Calculations on Mg1 Si2 Y1 Zn1 [Pmmm] with PBEsol yield a DOS within ~0.4 eV of EF of 0.328 states/eV per atom and a highest phonon frequency at q = 0 for the cell used in the calculation of 457.7 cm^-1. With PBEsol, we obtain for Al6 Sc1 Zr2 [P6/mmm] a C33 of 184.6 GPa, a C44 of 88.81 GPa, a Poisson's ratio (Voigt–Reuss–Hill average) of 0.203, a polycrystalline P-wave velocity of 7.200 km s⁻¹, a shear sound speed (polycrystalline) of 4.394 km s⁻¹ and an elastic-constant Debye temperature TD of 554.0 K. Calculations on CaPdAu [Imma] with r²SCAN yield a volumetric mass density of 9.564 g/cm³, an average distance from each atom to its closest neighbor of 2.911 Å, a cell parameter a of 5.532 Å, a b lattice parameter of 5.549 Å, a unit cell dimension c of 7.772 Å and a mean distance between the gold site and the 6 closest atoms of 2.761 Å. With HSE06, we obtain for MgAg2GeSe4 [I-4] (+0.8% uniaxial strain along [100]) a lowest Γ-point phonon frequency excluding acoustic modes (imaginary reported as negative) of 27.17 cm^-1. Calculations on Cd1 Se4 Te1 Zn4 [Imm2] with PBEsol+D3(BJ) yield a V/N of 23.7 A^3/atom. Calculations on As2 Cs4 Zn1 [R3̄m] with r2SCANh yield a computed band gap of 1.45 eV. With PET-OMAD-S (machine-learned potential), we obtain for half-Heusler TiCoSb (+2.4% biaxial strain in the (001) plane) a strain energy per atom of 16.45 meV atom⁻¹ and an average in-plane stress (tensile positive) of 6.452 GPa. Calculations on Ga3 S2 Se1 [P1̄] with LDA yield a hole effective mass mh* harmonically averaged over directions of 0.289 m_e and an E_mix (ref. GaS and GaSe, both R3̄m) of 2.041 meV atom⁻¹. With r2SCAN+D3(BJ), we obtain for Hf1 S4 Zr1 [C2/m] a cell parameter a of 12.13 Å, a b lattice parameter of 3.648 Å, a unit cell dimension c of 6.320 Å, a volumetric mass density of 4.800 g/cm³, an average distance from each atom to its closest neighbor of 2.540 Å and an angle between the a and c axes of the conventional cell of 100.0 degrees. With r2SCAN+rVV10, we obtain for In1 Ir1 Ru1 Ti1 [F4̄3m] a DOS within ~0.2 eV of EF of 0.133 states/eV per atom. Calculations on Cd1 Pb4 Te5 [I4/m] with TASK yield an effective mass of electrons of 0.18 m_e. Calculations on NbPt4 [I4/m] with r2SCAN+SOC yield a V/N of 15.6 A^3/atom. Calculations on Si2 Sn1 [I4₁/amd] (+0.8% biaxial strain in the (110) plane) with AM05 yield a strain energy per atom of 1.143 meV atom⁻¹ and an average in-plane stress (tensile positive) of 0.944 GPa. Calculations on Ga3 In1 N4 [Amm2] (-1% biaxial strain in the (001) plane) with PET-OMAD-S (machine-learned potential) yield a strain energy per atom of 1.694 meV atom⁻¹ and an average in-plane stress (tensile positive) of -2.209 GPa. Calculations on Ca1 Pd1 Ru1 Si2 [I4̄m2] with HISS (remark: without LO-TO splitting) yield a highest-frequency Γ mode without LO–TO splitting of 420 cm^-1. Calculations on ScAlN2 [C2/m] with r²SCAN yield a V/N of 10.0 A^3/atom. Calculations on Cu1 Ga2 Pd4 Y1 [P4/mmm] with PBEsol yield a lowest Γ-point phonon frequency excluding acoustic modes (imaginary reported as negative) of 39.56 cm^-1. Calculations on I3 Sc1 [R3̄] (-1.5% biaxial strain in the (0001) plane) with LDA yield a lowest Γ-point phonon frequency excluding acoustic modes (imaginary reported as negative) of 46.97 cm^-1. Calculations on Fe1 Ni1 Pt2 [P4/mmm] (-2.25% uniaxial strain along [001], other dimensions held) with LDA yield a DOS within ~0.2 eV of EF of 1.027 states/eV per atom, a Fermi velocity averaged over the Fermi surface of 2.898 10⁵ m/s, a spin polarization near the Fermi level of -53.85 % and a maximum local spin moment of 3.028 μ_B. Calculations on Mn1 Se2 Zn1 [P4̄m2] with optB86b-vdW (remark: not the ground state; doubtful: the gap is so narrow that the bands may be crossed or inverted) yield a computed band gap of 0.08 eV. With HSE06, we obtain for B2 Ca1 In2 O7 [R32] (at 2 GPa) a computed band gap of 4.41 eV. Calculations on Al2 As1 O8 P1 [Cmmm] with AFQMC yield an E_coh of 5.374 eV per atom. Calculations on Co3 Si1 [Pm3̄m] (+0.75% biaxial strain in the (111) plane) with r²SCAN yield a DOS within ~0.2 eV of EF of 0.771 states/eV per atom, a Fermi velocity averaged over the Fermi surface of 3.460 10⁵ m/s, a spin polarization near the Fermi level of -44.72 %, a maximum local spin moment of 1.602 μ_B, a strain energy per atom of 1.487 meV atom⁻¹ and an average in-plane stress (tensile positive) of 3.033 GPa. Calculations on Cl4 Li1 Y1 [C2/m] (+1% uniaxial strain along [010]) with r2SCAN+D3(BJ)-ATM yield a computed band gap of 4.18 eV.